compound, case, method, remark, "defect formation energy at the electrode Fermi level, referenced to O2 molecules [eV]", "E(O in the electrode on an inner N site, that N displaced towards or into the interface) − E(O at this site) [eV]", energy change on transferring O from this site to a pre-existing N vacancy in the gate metal (negative if favorable) [eV], energy change on moving this site's O atom to the closer interface (negative if energetically favorable) [eV]
oxygen vacancy defect in a monoclinic-phase HfO2(010) capacitor with top and bottom TiN(001) electrodes and 3.7 more oxygen atoms per nm², "in monoclinic HfO2, 4.3 Å from the outermost electrode layer at interface 1, site with 4 Hf nearest neighbours, areal density 9.4×10¹³ cm⁻²", HSE06, one site in one model; includes a wider rearrangement of the stack; not checked against measurements, 5.44, 6.46, 1.63, 3.28